With r2SCAN, we obtain for Na6BeO4 (space group P63mc) a closest Be–O contact distance of 1.69 Å and a closest Na–O contact distance of 2.29 Å.

With r2SCAN+rVV10, we obtain for C7H7ClO4 (space group P-1) a closest H–O contact distance of 0.97 Å, a closest C–H contact distance of 1.08 Å, a closest C–O contact distance of 1.25 Å, a C–C nearest-neighbor distance of 1.38 Å and a closest C–Cl contact distance of 1.74 Å.

With r2SCAN+rVV10, we obtain for monoclinic K<sub>2</sub>Cd(SeCN)<sub>4</sub>·2H<sub>2</sub>O (space group No. 15) a closest O–H contact distance of 0.97 Å, a closest C–N contact distance of 1.17 Å, a closest C–Se contact distance of 1.81 Å, a closest Cd–Se contact distance of 2.68 Å and a closest K–O contact distance of 2.73 Å.

Calculations on Mg2ZnAl3 (space group R-3m) with r2SCAN yield a closest Zn–Al contact distance of 2.62 Å and a closest Mg–Al contact distance of 3.07 Å.

With r2SCAN+U, we obtain for trigonal NaTlUF<sub>6</sub> (space group No. 163) a closest U–F contact distance of 2.19 Å, a closest Na–F contact distance of 2.31 Å and a closest Tl–F contact distance of 2.81 Å.

With r2SCAN, we obtain for tetragonal ordered Ba<sub>0.25</sub>Sr<sub>0.75</sub>In (space group No. 123) a closest Sr–In contact distance of 3.47 Å and a closest Ba–In contact distance of 3.65 Å.

Calculations on triclinic K<sub>3</sub>Pu<sub>2</sub>O<sub>5</sub>F<sub>2</sub> (space group No. 2) with r2SCAN+U yield a closest Pu–O contact distance of 2.09 Å, a closest Pu–F contact distance of 2.30 Å, a closest K–F contact distance of 2.60 Å and a closest K–O contact distance of 2.83 Å.

Calculations on LaSc2Ag (space group P4/mmm) with r2SCAN yield a closest Sc–Ag contact distance of 2.97 Å and a La–La nearest-neighbor distance of 3.49 Å.

Calculations on monoclinic Li<sub>5</sub>V<sub>2</sub>N<sub>5</sub> (space group No. 12) with r2SCAN yield a closest V–N contact distance of 1.69 Å and a closest Li–N contact distance of 2.05 Å.

With r2SCAN, we obtain for monoclinic Nb<sub>3</sub>WMo<sub>6</sub> (space group No. 11) a Mo–Mo nearest-neighbor distance of 2.71 Å, a closest Nb–Mo contact distance of 2.73 Å and a closest W–Mo contact distance of 2.73 Å.

With r2SCAN, we obtain for orthorhombic MgIn<sub>2</sub>Sn<sub>5</sub> (space group No. 44) a Sn–Sn nearest-neighbor distance of 3.20 Å, an In–In nearest-neighbor distance of 3.21 Å and a closest Mg–Sn contact distance of 3.21 Å.

Calculations on rhombohedral Sc<sub>4</sub>Zn<sub>3</sub>Ga (space group No. 166) with r2SCAN yield a closest Sc–Zn contact distance of 2.84 Å and a closest Sc–Ga contact distance of 2.89 Å.